Calculated properties

copper indium oxide (C2/m, #12), point defect Cd_Cu, doped at 1 in 9, biaxially strained by +0.75% in the (11-20) plane; DFT-PBEsol; energy of substitution -0.06 eV
Al2NiTi3ZrHf2 (Pm, #6); DFT-PBEsol; density of electronic states g(E) within roughly 0.4 eV on either side of the Fermi level 1.042 states/eV per atom; Hf3Ti3NiAl2–Zr3Ti3NiAl2 mixing energy (Amm2 endmembers as reference) 3.002 meV/atom
WZn3N4 (Pmn21, #31); DFT-r2SCAN; orientationally averaged effective hole mass (harmonic average) 1.346 m_e
MnCoS2 (R-3m); DFT-PBEsol (remark: doubtful: it includes the strain energy of another functional's geometry); E_form -0.34 eV per atom
tin dioxide (P-3m1, #164), free-standing 2D crystal, 3-layer-thick film; PBE+D3(BJ); average nearest-neighbor distance ⟨dNN⟩ 2.119 Å; thickness d from the bottommost to the topmost atom 11.23 Å; average interlayer spacing 4.601 Å
Mo3TiS8 (P-6m2, #187), point defect W_Mo (site 1 of 2), substituted fraction x = 1/12; rVV10; a-axis lattice constant 3.251 Å; lattice constant c 24.62 Å; mean dopant-site bond length (CN = 6) 2.440 Å; per-atom volume change ΔV/V0 0.039 %
zincblende boron phosphide(110), t_film = 11.3 Å; DFT-PBE; average nearest-neighbor distance ⟨dNN⟩ 1.939 Å; film thickness measured between the outermost atomic centers 9.919 Å; shortest interatomic distance d_min 1.896 Å
PbMg5 (P-62m, #189), point defect Sn_Mg (next to 10 Mg and 2 Pb), substituted fraction x = 1/30; DFT-r2SCAN (remark: doubtful: it includes the strain energy of another functional's geometry); energy of substitution -0.17 eV
chromium(III) fluoride (R-3c, #167), point defect O_F, substituted fraction x = 1/24; DFT-PBE; total spin magnetic moment of the cell 23 Bohr magnetons; max. atomic spin moment ms 2.828 Bohr magnetons
zincblende gallium nitride; DFT (LDA); a-axis lattice constant 4.459 Å; vs expt.: a = 4.49 Å (zincblende)
CuAgS2(010) (P21/c, #14), t_film = 9.5 Å; DFT-PBE; surface energy per unit area 0.76 J m⁻²
aluminum, (0001)-oriented slab, thickness ~12 Å, Co replacing the outermost Al atoms; revPBE (remark: doubtful); workfunction 4.09 eV
15R-zinc sulfide (R3m, #160), point defect Bi_S (site 4 of 5), substituted fraction x = 1/20; DFT-PBE; energy of substitution 3.55 eV
lead fluoride(111) (Fm-3m, #225), t_film = 13.8 Å; HSE06@PBE; computed lowest direct bandgap 5.771 eV; vs expt.: bulk PbF2 (CaF2 type, Fm-3m): band gap 5.0 eV (approximate)
GeSi2N4(010) (P21/m, #11), t_film = 7.4 Å; DFT-PBEsol; surface energy per unit area 2.59 J m⁻²
HfCs2S3(010) (P21/m, #11), t_film = 3.9 Å; DFT-PBEsol; average nearest-neighbor distance ⟨dNN⟩ 2.713 Å; film thickness measured between the outermost atomic centers 3.628 Å; shortest interatomic distance d_min 2.336 Å
thorium oxyselenide (P4/nmm, #129), point defect As_Se, substituted fraction x = 1/8; DFT-r2SCAN; total spin magnetic moment of the cell 1 Bohr magnetons; max. atomic spin moment ms 0.436 Bohr magnetons
L10 PtNi(110), t_film = 5.7 Å; vdW-DF-C09; density of electronic states g(E) within roughly 0.2 eV on either side of the Fermi level 1.762 states/eV per atom; DOS spin polarization near EF -38.35 %; max. atomic spin moment ms 0.805 Bohr magnetons
WC-type molybdenum mononitride(11-20) (P-6m2, #187), t_film = 5.7 Å; DFT-PBEsol; workfunction 4.43 eV; vs expt.: MoN (phase not stated): work function 5.33 eV (capacitor top electrode material)
cesium iodide(001) (Fm-3m, #225), t_film = 11.7 Å; DFT-PBE; electron affinity (EA) 0.99 eV; vs expt.: CsI (Pm-3m): electron affinity 0.1 eV
TaVC2 (P4/mmm, #123); PET-OMAD-S (machine-learned potential); modulus of rigidity (Hill average) 168.1 GPa; modulus of elasticity (Hill average) 424.6 GPa; second-order elastic constant C11 522.2 GPa; second-order elastic constant C12 244.6 GPa; second-order elastic constant C13 128.9 GPa; second-order elastic constant C33 635.7 GPa
SrRbCO3F(11-20) (P-6m2, #187), t_film = 7.9 Å; r2SCAN+D3(BJ); electron affinity (EA) 1.31 eV
2H-germanium(10-10), 3.5 Å slab, dangling bonds saturated with H; DFT-PBEsol; electron affinity (EA) 3.40 eV
WTaS3Se (P3m1, #156); DFT (LDA); density of electronic states g(E) within roughly 0.4 eV on either side of the Fermi level 0.339 states/eV per atom
BiSbSe2Te, free-standing 2D crystal; RPBE+D3; IP 5.44 eV
Ta2ZrC3 (P-3m1, #164), neutral point defect Ta_Zr, supercell size: 24 atoms, reference: pure elements; DFT-PBEsol; formation energy 0.76 eV
HfBaO2S (P4mm, #99), neutral point defect V_O, 30 atoms per supercell; DFT-PBEsol; maximum displacement of a host atom from its unrelaxed position 0.115 Å
CuAuNa6O4 (Cmmm, #65); WC (remark: doubtful: it includes the strain energy of another functional's geometry); E_form -1.14 eV per atom
Al5Ni2 (R-3m, #166); EAM (force field); modulus of rigidity (Hill average) 49.41 GPa; modulus of elasticity (Hill average) 129.9 GPa; second-order elastic constant C11 183.6 GPa; second-order elastic constant C12 81.89 GPa; second-order elastic constant C13 76.79 GPa; second-order elastic constant C33 212.0 GPa
calcium carbide-II; PET-OMat-S (machine-learned potential); E_form -0.08 eV per atom; vs expt.: CaC2 (α): formation enthalpy -62.8 kJ/mol (298 K)
Ti2HfCN2 (I4/mmm); PET-MAD-S 1.6 (machine-learned potential); bulk modulus 258 GPa
ordered InP0.5Sb0.5 (P3m1, #156), neutral point defect Sb_In (next to 1 P and 3 Sb), 36 atoms per supercell; SCAN (remark: doubtful); total spin magnetic moment of the cell 0.250 Bohr magnetons; max. atomic spin moment ms 0.048 Bohr magnetons